With r2SCAN on HSE06 geometries, we obtain for an Y$_\text{Al}$-Ti$_\text{Al}$ pair in AlN (charge -1, spin 1, about Cs symmetry, nucleus: Al with 4 N at 1.85 to 1.92 Å, 2.87 Å from the atom with the most spin, mean of 2 alike) a ²⁷Al quadrupolar coupling constant of 1.70 MHz and a N↑ − N↓ in the atom's Voronoi cell of 0.021 electrons.